Computed values

Sn2 cluster on freestanding monolayer MoS2 with one in 16 top S atoms missing, lowest total energy among the structures sampled, no cluster-surface reaction
functional: rev-vdW-DF2
remark: the same calculation in r2SCAN+rVV10 missed its lab check; each separated part has a vacancy of its own; the flat form isn't level
cluster binding energy per atom vs. separated adatoms on the surface (positive = bound): -0.28 eV
energy to remove one atom from the cluster as an isolated adatom: -0.56 eV

monoclinic hafnium dioxide, manganese on the hafnium site (Mn_{Hf}), defect charge -2, spin moment 5 μB, concentration 1·10²⁰ cm⁻³, neglecting scattering by free electrons and holes
functional: PBEsol (partly with r2SCAN force constants) + T-matrix and Boltzmann transport
remark: the same calculation in r2SCAN missed its lab check on dopants that give free carriers; leaves out scattering by the defect's spin or reorientation; the host's anharmonic force constants fit less well than usual
avg. phonon-defect scattering rate (ΔM only, f = 1.5 THz): 0.53 ns⁻¹
avg. phonon-defect scattering rate (ΔM only, f = 2 THz): 1.7 ns⁻¹
avg. phonon-defect scattering rate (ΔM only, f = 3 THz): 9.8 ns⁻¹
avg. phonon-defect scattering rate (ΔM only, f = 4 THz): 34 ns⁻¹
avg. phonon-defect scattering rate (ΔM only, f = 6 THz): 49 ns⁻¹
avg. phonon-defect scattering rate (ΔM only, f = 8 THz): 35 ns⁻¹

formation of [Ag(C3H2O4)(OH)]²⁻(aq) and H⁺(aq) from [Ag(C3H2O4)(H2O)]⁻(aq), ligand, in any protonation state: malonate
functional: r2SCAN-D4/SMD//B3LYP-D4 with 12 explicit outer waters
remark: the same calculation in ωB97M-V/SMD missed its lab check; the method's mean absolute error on like measurements is 2.6 log units
pK_a at 25 °C: 9.2

HCOOH on mono-Cl-terminated Ge(100)-(2×1), both dimer atoms carrying one Cl each, molecular adsorption, coverage 0.78 nm⁻²
functional: r2SCAN+rVV10
adsorption-induced deformation energy of the surface: 0.20 eV
adsorbate distortion energy: 0.04 eV
interaction energy of the strained adsorbate and surface in the distortion/interaction analysis: -0.77 eV
nonlocal correlation contribution to the adsorption energy (dispersion): -0.23 eV
change in zero-point energy upon adsorption: 0.04 eV
highest harmonic vibrational frequency of the adsorbate: 3441 cm-1

gas-phase dissociation InMe2(nBu) → InMe(nBu) + CH3
functional: CCSD(T)//ωB97X-D3(BJ)
remark: not checked against measurements
ΔE_diss(0 K): 2.73 eV

the reaction Ru(cymene)(tmm)* → Ru(cymene)* + tmm* on Ru(0001) precovered with 7.5 O per nm², 1.59 nm² cell, cymene: p-cymene, tmm: trimethylenemethane
functional: harmonic transition-state theory on r2SCAN+rVV10//rev-vdW-DF2
remark: the same calculation in rev-vdW-DF2 missed its lab check on clean surfaces' barriers; any barrier to entering the layer is left out; only an estimate, as no saddle converged; may be too fast, as any rise to the separated fragments isn't counted
common logarithm of the reaction probability per surface collision from the gas phase at 300 °C, layer blocking not included: 0.0

bilayer WSSe with the S–S interface (Se–W–S/S–W–Se) and AbA BcB stacking, εxx = εyy = -2%, atomic planes listed from the bottom, A/B/C for anions and a/b/c for cations
functional: HSE06-D3(BJ) on r2SCAN+rVV10 geometries
remark: not checked against measurements
electrostatic potential difference (vacuum above minus vacuum below): -52.2 mV

bare (0001) β-Si3N4, F atom (in F2S; bonded to S; F-S 1.54 Å) of reacted SF6 (split into F2S (on N) and 4 × F (on Si)), at a coverage of 0.67/nm²
functional: PBEsol ΔSCF on r2SCAN+rVV10 geometries
remark: its lab check passed, but had no case like this; the surface is metastable, as it has a lower form; other products may be lower
EB(F 1s) (adsorbate-free surface E_vac = 0, calibrated to one experimental line): 693.54 eV

rutile TiO2 (P42/mnm), Rh on Ti's site, charge +1, spin 1, about Cs symmetry, nucleus: Rh with 6 O at 1.82 to 1.99 Å, part of the defect and with the most spin
functional: DD-PBE0 on HSE06 geometries
spin density integrated over the atom's Voronoi cell: 1.035 electrons

decomposition of adsorbed Al(CH3)3 to adsorbed Al(CH3)2 and adsorbed CH3 on Rh(211) with 5.6 preadsorbed Cl atoms per nm², A = 1.07 nm²
functional: RPBE//rev-vdW-DF2
remark: the saddle has no imaginary mode on a rigid slab; the layer rearranges into a higher form than its reference, and a lower one may exist
apparent activation barrier, referenced to the gas-phase reactant: 0.40 eV

4H-silicon carbide, titanium–chlorine complex (Ti_{Si}–Cl_{C}), 4H, charge +1, S=1, C_k and Si_k sites, nearly Cs-symmetric
functional: HSE06
remark: the ground state is unsure
N↑ − N↓ summed over all C atoms: 0.35 electrons
N↑ − N↓ summed over all Cl atoms: 0.05 electrons
N↑ − N↓ summed over all Si atoms: 0.83 electrons
N↑ − N↓ summed over all Ti atoms: 0.77 electrons

hydroxylated w-ZnO(0001) with a bridging OH coverage of 5.6 nm⁻², surface O atom (bonded to H and 2 Zn; 0.1 Å above the adsorbate-free surface's top heavy atom; one of 2 alike) beside the adsorbed product of the step O-H* + Sn(tBu)(NMe2)3 → O-Sn(tBu)(NMe2)2* + HNMe2, at a coverage of 0.92/nm²
functional: r2SCAN ΔSCF on r2SCAN+rVV10 geometries
remark: its lab check passed, but had no case like this; the slab has an unscreened polarization field; the product may have lower forms
O 1s core-level shift from the substrate line (final-state part only): 0.93 eV